crystal & symmetry & system & theory & remark & result \\
\hline
single Zn adatom at a close-packed step of Cu(100) & - & - & transition-state theory on PBEsol with r2SCAN+rVV10's prefactor & the same calculation in r2SCAN+rVV10 missed its lab check on barriers & downhill hop rate across the step edge, per path, 25 °C 18000 s⁻¹; downhill hop rate across the step edge, per path, 100 °C 870000 s⁻¹; downhill hop rate across the step edge, per path, 250 °C 7.5e+07 s⁻¹; downhill hop rate across the step edge, per path, 400 °C 8.9e+08 s⁻¹ \\
InAs & - & substitutional vanadium on the In site, charge q = 0, 2S = 2 & r2SCAN + T-matrix and Boltzmann transport & this method missed its lab check; leaves out scattering by the defect's spin or reorientation; the host's gap nearly or wholly closes in this functional & number density of defects degrading the 300 K lattice thermal conductivity by 10% 2.8e+19 cm⁻³; number density of defects degrading the 300 K lattice thermal conductivity by 50% 4.3e+20 cm⁻³ \\
p(2×1)-O/Mo(110) with O at 0.5 ML in 3-fold hollow sites & - & one impact of a neutral 50 eV Ar atom, at 75° polar incidence onto a 0 K slab, trajectory passing 1.77 Å from O 1.1 Å over the top and 0.94 Å from O 1.1 Å over the top, depths measured from the host's highest atom, positive downward, negative above & r2SCAN molecular dynamics & one trajectory, not a mean & distance of the incident particle from the nearest target atom 25.9 fs into the simulation 2.99 angstrom; distance of the incident particle from the nearest target atom 30.1 fs into the simulation 2.50 angstrom; distance of the incident particle from the nearest target atom 60 fs into the simulation 2.60 angstrom; distance of the incident particle from the nearest target atom 71.3 fs into the simulation 1.84 angstrom; distance of the incident particle from the nearest target atom 86.7 fs into the simulation 2.60 angstrom; distance of the incident particle from the nearest target atom 122.5 fs into the simulation 2.93 angstrom \\
a-In–Ga–Zn–O with cation ratio In:Ga:Zn = 5:1:3 & - & O atom (bonded to 3 In; to 4 In without the defect; 3.26 Å from the defect) at interstitial H (charge +1; as a hydroxyl; nearest metals In at 2.5 Å, Ga at 2.5 Å, Zn at 2.9 Å, In at 2.9 Å and In at 3.1 Å) & HSE06 on r2SCAN geometries & such values missed their lab check; a learned potential made the glass; includes a lasting rearrangement of the glass & C_Q(¹⁷O) 4.60 MHz \\
N vacancy plus H close to the interface between Al$_{2}$SiO$_{5}$ and the (0001) face of GaN & - & at a depth of 0.8 Å in GaN, measured from interface 2 between its N face (000$\bar{1}$) and Al$_{2}$SiO$_{5}$ & r2SCAN & one site in one model; includes a wider rearrangement of the stack; the passivant doesn't stay bonded at the defect; its depth differs with its charge; not checked against measurements & passivation reaction energy relative to H$_{2}$ molecules, with the Fermi level at GaN midgap (negative if exothermic) -0.34 eV \\
transfer of one oxygen atom from HCHO* to the surface, leaving CH$_{2}$*, on Ru(0001) initially covered with 1.9 Cp rings/nm² & - & 1.59 nm² surface supercell & harmonic transition-state theory on RPBE//rev-vdW-DF2 & any barrier to entering the layer is left out & log10 of the probability of reaction per impinging gas molecule at 300 °C, provided the layer does not block it -7.4 \\
bixbyite In$_{2}$O$_{3}$ & Ia$\bar{3}$ & C–H defect pair (C$_\text{O}$–H$_\text{i}$), N↑ − N↓ equivalent to 0 μB at q = +3 and 1 μB at q = +2, higher-lying local minimum at q = +3 & HSE06 & it has rearranged away from the named sites; one charge is never the lowest (negative U); the host also self-traps holes; such barriers missed their lab check, and real ones can be far lower & E$_{b}$,p (classical, CC diagram, q = +2 before capture) 0.01 eV \\
(110) facet of ZnF$_{2}$ & - & ligand transfer F* + B(CH3)3 → CH3* + BF(CH3)2, which hands CH3 to a top Zn atom (originally bonded to 5 F), surface unit cell of 1.65 nm² & rev-vdW-DF2//r2SCAN+rVV10 & not checked against measurements & energy of adsorption before the reaction step (negative if bound) -0.59 eV; reaction energy ΔE = E(separated products) − E(separated reactants) 0.46 eV; reaction energy before product desorption, relative to the separated reactants -0.17 eV; energy change on desorption of the gaseous product 0.63 eV \\